Simulation summary

Calculations on tris(tert-butoxy)(hydroxy)silane adsorbed on bare Mo(110) (1.12 nm² cell) with r2SCAN+rVV10 (remark: crowded by its periodic images; the adsorbed molecule has a nearly broken bond) yield a shortest adsorbate–surface Si–Mo distance (Si of the adsorbate, Mo of the surface) of 2.65 Å, a shortest adsorbate–surface O–Mo distance (O of the adsorbate, Mo of the surface) of 2.17 Å, a maximum adsorption-induced Si–O bond stretching in the molecule of 23 % and an adsorbate net charge from Bader analysis of -1.06 e.